At the PET-OMat-S (machine-learned potential) level, monoclinic Sn2Ni3CoY4 (Cm, no. 8) (remark: doubtful: it relaxed to a cell whose proportions differ from the given one's by over 8%) shows a bulk modulus B of 83 GPa. According to MACE-MPA-0 (machine-learned potential), trigonal Nb2Ta6Ti (P-3m1, no. 164) has a lowest optical phonon frequency at Γ (imaginary shown as negative) of 46.85 cm⁻¹. According to LDA, rhombohedral Al7Ag2Y3 (R-3m, no. 166) has a density of states N(E) averaged over approximately EF ± 0.4 eV of 0.378 states/eV per atom. According to optB88-vdW, Sn substituting for Zn in Mg4NiZn (Fmmm) (1 in 4) (remark: doubtful: it includes the strain energy of another functional's geometry) has a substitution energy E_sub of -0.02 eV.